## BiCdS2Br [C2/m], Fe on Cd's site, site 2a at 0 0 0, in the growth that favours it most
r²SCAN with HSE06 band edges results
formation energy with Fermi level in mid gap: 0.38 eV

## Na4MgTeO6 [C2], Al replacing Mg, under the most favorable growth conditions for the defect
r²SCAN with HSE06 band edges results
remark: further charges may be stable
formation energy with Fermi level in mid gap: 0.15 eV